## Si on Hf's site near the interface of amorphous HfO2 on amorphous InGaZn4O7, 5.4 Å into the amorphous HfO2 from interface 1, at a site bonded to 7 O
TASK results
remark: one site in one model; shallow levels aren't counted
most stable charge state over the full EF range of the a-InGaZn₄O₇ bandgap: 0.00 e